First-principles data

According to ωB97M-V/SMD//B3LYP-D4 with no outer waters, [Ce(C$_7$H$_3$NO$_4$)(H$_2$O)$_6$]+ in aqueous media (capped square antiprismatic, doublet, ligand bound by 2 carboxyl O and 1 ring N; ligand, in any protonation state: dipicolinate) has an IAO charge on Ce of 1.39 e, an intrinsic atomic orbital charge on the dipicolinate ligand of -1.29 e, a mean IAO charge of the aqua ligands of 0.15 e, a max q$_{IAO}$(H) of 0.426 e and a spin density condensed to the cerium atom of 1.01.

According to ωB97M-V/SMD//B3LYP-D4 with no outer waters, [Ce(H$_3$SiO$_4$)$_2$(H$_2$O)$_6$]²⁺ dissolved in water (dodecahedral, singlet, ligand bound by 2 O, protonated at O ×6; ligand, in any protonation state: silicate) has an IAO charge on Ce of 1.41 e, a mean IAO group charge of a coordinated H$_3$SiO$_4$ unit of -0.31 e, a mean IAO charge of the aqua ligands of 0.20 e and a max q$_{IAO}$(H) of 0.435 e.